Computed values

| Compound | Space group | Case | measured | Functional | Result |
|---|---|---|---|---|---|
| NbHfCN | #160 | substitutional molybdenum on the niobium site, 1/7 substitution | - | DFT (PBEsol) | electronic density of states near the Fermi level (within about 0.4 eV) 0.325 states/eV per atom |
| GaAlIn8P6As4 | #1 | - | - | PET-OMAD-S (machine-learned potential) | compression modulus 62 GPa |
| SnSiO4 | #30 | - | - | DFT (PBEsol) | CBM effective mass 0.27 m₀ |
| hexagonal close-packed germanium(0001) slab | - | thickness t = 10.0 Å | Ge (Fd-3m): work function 4.5 eV (contact potential) | r2SCAN meta-GGA | E_vac − EF 4.43 eV |
| monoclinic digallium trisulfide(010) slab | - | thickness t = 6.3 Å | - | DFT-LDA | mean NN distance 2.263 angstrom; extent of the slab's atomic coordinates along the surface normal 6.654 angstrom; smallest interatomic separation 2.212 angstrom |
| trigonal diindium trisulfide | #164 | two-dimensional structure, 1 monolayer | - | PBE+D3(BJ) | energy of cleavage 0.32 J/m^2 |
| NiFe2(10-10) slab | #164 | thickness t = 10.5 Å | - | DFT (PBE) | surface energy σ 2.19 J/m^2 |
| NiRuHf2 | #225 | - | - | DFT (PBE) | compression modulus 172 GPa |
| In4PN3 | #215 | substitutional germanium on the phosphorus site, 1/4 substitution | - | PBE+D3 | substitution energy E_sub 2.20 eV |
| GaInSb2(100) slab | #31 | thickness t = 4.4 Å | - | DFT (PBEsol) | VBM depth below vacuum 5.06 eV |
| Li4Cl3Br | C2/m | neutral Li vacancy (next to 1 Br and 5 Cl), under +3% of biaxial strain in the (001) plane ({311} on the underlying cubic axes), 32-atom cell, from the pure elements | - | DFT (PBEsol) | energy of formation 4.35 eV |
| BiAsSe2Te | #160 | two-dimensional structure, thickness of 3 layers | - | PBE+D3(BJ) | calculated smallest valence-to-conduction band gap at the same k-point 0.448 eV |